Task: estimate the r²SCAN result for a neutral Ti vacancy (VTi) (site 1 of 3) in Al₂C₂CrTi₃ in No. 156 (relative to the pure elements, supercell of 32 atoms) (remark: doubtful: it includes the strain energy of another functional's geometry).
Answer: formation energy 4.13 eV